DFT results

wurtzite GaN [P63mc], Os on Ga's site, charge +3, spin 1, about C3v symmetry, nucleus: Ga with 4 N at 1.91 to 2.09 Å, 3.24 Å from the atom with the most spin, mean of 3 alike / HSE06 (remark: the isotropic part lacks core polarization) / principal ⁶⁹Ga hyperfine value (smallest in size) 15.8 MHz / principal ⁶⁹Ga hyperfine value (middle in size) 15.9 MHz / principal ⁶⁹Ga hyperfine value (largest in size) 27.9 MHz